DFT results

With r²SCAN, we obtain for Zr2VMo3 in R-3m a V/N of 17.8 Å³/atom.